- cubic BAs (F-43m), vacancy on As's site, charge +1, no free-carrier scattering: HSE06 (partly with r²SCAN force constants) + T-matrix and Boltzmann transport (remark: the same calculation in r2SCAN missed its lab check on dopants that give free carriers; rough, as it's largely extrapolated to long waves; from a small supercell, whose images affect the defect strongly; a lower structure may have been missed; this charge state may not be the stable one) phonon heat conductivity for 1 × 10²¹ defects per cubic centimeter at 300 K 31.5 W m⁻¹ K⁻¹
- 4H-carborundum, niobium at the carbon position (Nb_C), 4H structure, niobium relaxes away from the quasi-cubic carbon site, net charge +1, 1 × 10^20 defects/cm^3, ignoring scattering by free carriers: PBEsol (partly with r²SCAN force constants) + T-matrix and Boltzmann transport (remark: the same calculation in r2SCAN missed its lab check on dopants that give free carriers; the defect's scattering is probably a little low; from a small supercell, whose images affect the defect strongly) lattice thermal conductivity perpendicular to the c axis at 300 K 126 W m⁻¹ K⁻¹, lattice contribution to the thermal conductivity in the c direction at 300 K 119 W m⁻¹ K⁻¹
- α-aluminium oxide (R-3c), lanthanum at the aluminum position (La_Al), charge state 0, optimized geometry with off-center La, 1E20 defects/cc, directional average: HSE06 (partly with r²SCAN force constants) + T-matrix and Boltzmann transport (remark: the same calculation in r2SCAN missed its lab check; may not be converged in the phonon mesh) LTC at 300 K with the defect modelled solely by its mass difference ΔM 27.9 W m⁻¹ K⁻¹, lattice thermal conductivity at 300 K with defect scattering from force-constant changes only 30.6 W m⁻¹ K⁻¹
- IGZO (R3m), lanthanum at the indium position (La_In), ordered supercell, charge state 0, 1E+20 defects/cc, isotropic average: PBEsol (partly with r²SCAN force constants) + T-matrix and Boltzmann transport (remark: the same calculation in r2SCAN missed its lab check; the real, disordered material conducts heat much less well) LTC at 300 K with the defect modelled solely by its mass difference ΔM 23.0 W m⁻¹ K⁻¹, lattice thermal conductivity at 300 K with defect scattering from force-constant changes only 21.2 W m⁻¹ K⁻¹
- MgO (Fm-3m), Mn on Mg's site, neutral, 5 unpaired electrons, 1e20 defects/cm³: r²SCAN + T-matrix and Boltzmann transport (remark: this method missed its lab check; leaves out scattering by the defect's spin or reorientation) k_L (T = 300 K, boundary scattering length 20 nm) 17.9 W m⁻¹ K⁻¹, k_L (T = 300 K, boundary scattering length 100 nm) 28.2 W m⁻¹ K⁻¹, k_L (T = 300 K, boundary scattering length 1000 nm) 37.5 W m⁻¹ K⁻¹
- β-gallia, beryllium at the gallium position (Be_Ga), Ga tetrahedral site, q = -1, defect density 1e20 cm⁻³, without phonon–carrier scattering, orientation-averaged: PBEsol (partly with r²SCAN force constants) + T-matrix and Boltzmann transport (remark: the same calculation in r2SCAN missed its lab check on dopants that give free carriers; the defect's scattering is probably a little low; the change in the bonds probably reaches beyond the atoms calculated) k_L (T = 300 K, boundary scattering length 20 nm) 5.34 W m⁻¹ K⁻¹, k_L (T = 300 K, boundary scattering length 100 nm) 8.62 W m⁻¹ K⁻¹, k_L (T = 300 K, boundary scattering length 1000 nm) 13.0 W m⁻¹ K⁻¹
- wurtzite aluminium nitride (P63mc), phosphorus at the nitrogen position (P_N), charge state +1, 1 unpaired electron, free-carrier scattering neglected, defect concentration 1×10²⁰ cm⁻³, directionally averaged: r²SCAN + T-matrix and Boltzmann transport (remark: this method missed its lab check on dopants that give free carriers; the defect's scattering is probably a little low; leaves out scattering by the defect's spin or reorientation) k_L (T = 300 K, boundary scattering length 20 nm) 25.3 W m⁻¹ K⁻¹, k_L (T = 300 K, boundary scattering length 100 nm) 47.0 W m⁻¹ K⁻¹, k_L (T = 300 K, boundary scattering length 1000 nm) 70.7 W m⁻¹ K⁻¹
- carbon (Fd-3m), substitutional sulfur impurity (S_C), defect charge +1, spin moment 1 μ_B, 1×10²⁰ defects per cm³, phonon-electron scattering not included: PBEsol (partly with r²SCAN force constants) + T-matrix and Boltzmann transport (remark: the same calculation in r2SCAN missed its lab check on dopants that give free carriers; leaves out scattering by the defect's spin or reorientation; from a small supercell, whose images affect the defect strongly; the force constants are rough) LTC at 300 K with the defect modelled solely by its mass difference ΔM 962 W m⁻¹ K⁻¹, lattice thermal conductivity at 300 K with defect scattering from force-constant changes only 625 W m⁻¹ K⁻¹